{"compound": "clean Cu(111) surface", "system": "reaction Ta(NtBu)(NMe2)3 → Ta(NtBu)(NMe2)2* + NMe2* (Ta(NtBu)(NMe2)3 = (tert-butylimido)tris(dimethylamido)tantalum) at a full inhibitor layer of butanethiol (bound by BuSH → C4H9S* + ½ H2; 6.1 per nm²), at a gas pressure of 10 Pa, in a 1.48 nm² simulation cell", "method": "transition-state theory on rev-vdW-DF2//r²SCAN+rVV10", "remark": "not checked against measurements; a higher saddle may lie on the way; a product has no bond to the surface, and might desorb; a surface atom is drawn up, over an unknown barrier; from a constrained structure, not a true saddle; includes a rearrangement of the surface; with estimated vibrations", "lg(k_rev/s⁻¹), T = 250 °C": 6.9}
{"compound": "ZnO(0001) (wurtzite, hydroxylated, bridging OH 5.6/nm²)", "system": "reaction HfCl4 → HfCl3* + Cl* at a full inhibitor layer of butanethiol (bound by BuSH + OH* → C4H9S* + H2O; 5.5 per nm²), less one molecule per cell,, at a gas pressure of 10 Pa, in a 1.44 nm² simulation cell", "method": "transition-state theory on r²SCAN+rVV10", "remark": "not checked against measurements; from a constrained structure, not a true saddle; in the adsorbed product the ligand only bridges to the surface; other bonds change too; the polar slab has an unscreened field; the top may be a constrained point on the way into the layer; the top of the way in, as none of the reaction's own was located; with estimated vibrations", "log₁₀ of the net reaction rate per surface site (s⁻¹) at 150 °C, side reactions ignored": -4.7, "log₁₀ of the net reaction rate per surface site (s⁻¹) at 250 °C, side reactions ignored": -4.0, "log₁₀ of the net reaction rate per surface site (s⁻¹) at 350 °C, side reactions ignored": -3.5}
{"compound": "clean Mo(110) surface", "system": "reaction Mo(cht)(CO)3 → Mo(cht)(CO)2* + CO* (Mo(cht)(CO)3 = tricarbonyl(cycloheptatriene)molybdenum) at a full inhibitor layer of acetic acid (bound by AcOH → C2H3O* + O* + ½ H2; 3.9 per nm²), less one molecule per cell,, at a gas pressure of 10 Pa, in a 1.54 nm² simulation cell", "method": "transition-state theory on rev-vdW-DF2//r²SCAN+rVV10", "remark": "not checked against measurements; a higher saddle may lie on the way; with estimated vibrations", "Arrhenius activation energy at 250 °C, relative to the adsorbed state [eV]": 0.34, "log10(k/s⁻¹) from the adsorbed state at 250 °C": 9.8, "lg(k_rev/s⁻¹), T = 250 °C": 9.2, "log10 of forward reaction events per site per second at 250 °C, disregarding the reverse reaction": 4.1}
{"compound": "clean Ru(0001) surface", "system": "reaction [C8H18O3P]H* + Ru(EtCp)2 → [C8H18O3P]Ru(EtCp)* + EtCpH (Ru(EtCp)2 = bis(ethylcyclopentadienyl)ruthenium) at a full inhibitor layer of octylphosphonic acid (bound by OctPO3H2 → PC8H18O3* + ½ H2; 5.7 per nm²), less one molecule per cell,, at a gas pressure of 10 Pa, in a 1.57 nm² simulation cell", "method": "transition-state theory on optB88-vdW//r²SCAN+rVV10", "remark": "not checked against measurements; a higher saddle may lie on the way; a product has no bond to the surface, and might desorb; an inhibitor lifts off the surface, over an unknown barrier; an unconfirmed saddle; the product can fall back, so it assumes a further step that takes 1 s; the reference layer relaxed to a lower form; the separated products may be too high; with estimated vibrations", "log₁₀ of the net reaction rate per surface site (s⁻¹) at 150 °C, side reactions ignored": -32.9, "log₁₀ of the net reaction rate per surface site (s⁻¹) at 250 °C, side reactions ignored": -29.3, "log₁₀ of the net reaction rate per surface site (s⁻¹) at 350 °C, side reactions ignored": -24.4}
{"compound": "a-HfO₂ (6.7 OH/nm²)", "system": "GaCl3 adsorbed, 1.19 nm² supercell", "method": "ωB97M-V//r²SCAN+rVV10", "remark": "not checked against measurements; includes a surface proton's move; one patch of a glass that a learned potential made", "energy of molecular adsorption, with negative values meaning bound [eV]": -2.32}
{"compound": "W native oxide, modeled as a-WO₃ with 4.1 OH/nm²", "system": "reaction MoCl5 → MoCl4* + Cl* at a full inhibitor layer of acetic acid (bound by AcOH + OH* → C2H3O2* + H2O; 3.4 per nm²), at a gas pressure of 10 Pa, in a 1.46 nm² simulation cell", "method": "transition-state theory on HSE06-D3(BJ)//r²SCAN+rVV10", "remark": "not checked against measurements; one patch of a glass that a learned potential made; the product can fall back, so it assumes a further step that takes 1 s; with estimated vibrations", "log₁₀ of the net reaction rate per surface site (s⁻¹) at 250 °C, side reactions ignored": 0.6, "log₁₀ of the net reaction rate per surface site (s⁻¹) at 400 °C, side reactions ignored": -2.5, "log₁₀ of the net reaction rate per surface site (s⁻¹) at 550 °C, side reactions ignored": -4.5}
{"compound": "amorphous Si3N4 with 4.3 NH2 and 4.3 NH per nm²", "system": "reaction Mo(CO)6 → MoC6O6(NH2)* (in which the surface's Si-N bond parts, with what it took from the surface in brackets) at a full inhibitor layer of octylphosphonic acid (bound by OctPO3H2 + NH2* → PC8H18O3* + NH3; 4.3 per nm²), 1.16 nm² cell", "method": "r²SCAN+rVV10", "remark": "not checked against measurements; from a constrained structure, not a true saddle; its edge-sharing tetrahedra may be unusually reactive; one patch of a glass that a learned potential made; other bonds change too; the slab has a lower form", "ΔE_TS (vs. separated reactants) [eV]": 7.52, "transition-state energy relative to the adsorbed state [eV]": 8.01, "transition-state destabilization by the inhibitor (positive if raised), inhibited minus uninhibited surface at their respective best sites [eV]": 6.53}
{"compound": "Si(100)-(2×1), with one H on each dimer atom", "system": "reaction Si-H* + Hf(OiPr)4 → Si-OiPr* + HfH(OiPr)3 (Hf(OiPr)4 = tetraisopropoxohafnium), 2.36 nm² cell", "method": "ωB97M-V//r²SCAN+rVV10", "remark": "r2SCAN+rVV10 missed its lab check on barriers", "transition-state energy relative to the adsorbed state [eV]": 0.98, "ΔE_TS (vs. separated reactants) [eV]": 0.06}
{"compound": "clean Co(0001) surface", "system": "reaction Ru(EtCp)2 → Ru(EtCp)* + EtCp* (Ru(EtCp)2 = bis(ethylcyclopentadienyl)ruthenium) at a full inhibitor layer of bis(dimethylamino)dimethylsilane (bound by SiMe2(NMe2)2 → SiC6H17N2* + ½ H2; 0.7 per nm²), 1.47 nm² supercell", "method": "rev-vdW-DF2//r²SCAN+rVV10", "remark": "not checked against measurements; from a constrained structure, not a true saddle; the inhibitors move aside, over an unknown barrier", "transition-state energy relative to the adsorbed state [eV]": 0.43}
{"compound": "amorphous SiO2 with 4.1 OH per nm²", "system": "reaction O-[C10H23Si]* + MoO2Cl2 → O-MoOCl2(O[C10H23Si])* at a full inhibitor layer of (dimethylamino)dimethyl(octyl)silane (bound by SiMe2(nOct)(NMe2) + H* → SiC10H23* + C2H7N; 2.8 per nm²), less one molecule per cell,, 1.45 nm² cell", "method": "optB88-vdW//r²SCAN+rVV10", "remark": "not checked against measurements; one patch of a glass that a learned potential made; the reference layer relaxed to a lower form; the slab has a lower form", "ΔE_TS (vs. separated reactants) [eV]": 0.98, "transition-state energy relative to the adsorbed state [eV]": 1.71, "reaction energy before product desorption, relative to the separated reactants [eV]": -0.41}
{"compound": "bare TiN(100)", "system": "reaction [C7H6O]* + Mo(CO)6 → [C7H6O]Mo(CO)5* + CO at a full inhibitor layer of benzaldehyde (bound by benzaldehyde → benzaldehyde*; 2.2 per nm²), less one molecule per cell,, 1.78 nm² cell", "method": "rev-vdW-DF2//r²SCAN+rVV10", "remark": "not checked against measurements; its electronic state is in doubt", "reaction energy before product desorption, relative to the separated reactants [eV]": -0.22, "ΔE_r for non-interacting reactants going to non-interacting products [eV]": 0.06}
{"compound": "clean Rh(111) compared with amorphous SiO₂ with an OH density of 4.1 nm⁻²", "system": "initial uptake of tricarbonyl(trimethylenemethane)ruthenium with no inhibitor, gas-phase precursor at a pressure of 10 Pa", "method": "transition-state theory on rev-vdW-DF2//r²SCAN+rVV10 (no better than guessing on published processes)", "remark": "this method missed its lab check on sticking probabilities; first steps on ideal surfaces, not a film's selectivity; one patch of a glass that a learned potential made; the limits are for a further step that takes 1 s or no time; the reference surface relaxed to a lower form; the slab has a lower form; this approach missed its lab check on selectivity; uptake on Rh(111) may be too high", "lower limit of log10 of the uptake-rate ratio Rh(111)/SiO₂ at 250 °C": 7.9, "lower limit of log10 of the uptake-rate ratio Rh(111)/SiO₂ at 350 °C": 7.5, "maximum log10 ratio of uptake rates, Rh(111) over SiO₂, at 250 °C (upper bound)": 10.3, "maximum log10 ratio of uptake rates, Rh(111) over SiO₂, at 350 °C (upper bound)": 11.6}